Computed values

crystal & system & theory & remark & ¹¹B quadrupolar coupling constant C$_{Q}$ [MHz] & atomic spin population (Voronoi partitioning) [electrons] \\
\hline
c-BN & Mg–Mg defect pair (Mg$_\text{B}$–Mg$_\text{B}$), charge 0, spin 1, about C2v symmetry, nucleus: B with 4 N at 1.50 to 1.63 Å, 3.44 Å from the atom with the most spin, mean of 2 alike & r2SCAN on HSE06 geometries & probably depends on the cell's size & -0.69 & -0.002 \\